DFT results

Task: estimate the harmonic transition-state theory on rev-vdW-DF2 result for *AlH₂I → *AlHI + *H on the Al/Co-terminated CoAl(110) facet (remark: this method missed its lab check on barriers).
Answer: 200 °C forward rate constant, log10(k/s⁻¹) 13.0, 300 °C forward rate constant, log10(k/s⁻¹) 13.0, 400 °C forward rate constant, log10(k/s⁻¹) 13.0, 300 °C reverse rate constant per site at unit coverages, log10(k/s⁻¹) 11.6 and log10 of the reactive sticking probability at 300 °C 0.0

Task: estimate the harmonic transition-state theory on RPBE//rev-vdW-DF2 result for the reaction Al(N(CH3)2)(MeCp)* → Al(N(CH3)2)* + (MeCp)* on Al/Sc-terminated Al3Sc(111) (remark: the surface itself rearranges).
Answer: 200 °C forward rate constant, log10(k/s⁻¹) 9.0, 300 °C forward rate constant, log10(k/s⁻¹) 9.6, 400 °C forward rate constant, log10(k/s⁻¹) 10.1 and 300 °C reverse rate constant per site at unit coverages, log10(k/s⁻¹) 3.9

Q: What does harmonic transition-state theory on r2SCAN+rVV10//rev-vdW-DF2 give for H atom transfer from adsorbed CH₃CCH to the Al-terminated θ-CuAl₂(001) surface, leaving CH₂CCH* (remark: the same calculation in rev-vdW-DF2 missed its lab check on barriers)?
A: The 200 °C forward rate constant, log10(k/s⁻¹) is -0.5, the 300 °C forward rate constant, log10(k/s⁻¹) is 1.7, the 400 °C forward rate constant, log10(k/s⁻¹) is 3.3, the 300 °C reverse rate constant per site at unit coverages, log10(k/s⁻¹) is 4.7 and the log10 of the reactive sticking probability at 300 °C is 0.0.

Q: What does harmonic transition-state theory on r2SCAN+rVV10//rev-vdW-DF2 give for the reaction CH3CH* → CH3C* + H* on Si-terminated hexagonal MoSi2(10-11) (remark: the same calculation in rev-vdW-DF2 missed its lab check on barriers)?
A: The 200 °C forward rate constant, log10(k/s⁻¹) is 4.4, the 300 °C forward rate constant, log10(k/s⁻¹) is 5.9, the 400 °C forward rate constant, log10(k/s⁻¹) is 7.0 and the 300 °C reverse rate constant per site at unit coverages, log10(k/s⁻¹) is 6.3.